Interstitial Ti in InAl7N8 in Cm (an ordered alloy) was studied in r²SCAN with HSE06 band edges (remark: a lower state may be missing; a further charge may be stable), where its highest stable charge state equals 4 e and its lowest value of q among the stable charge states equals 0.00 e.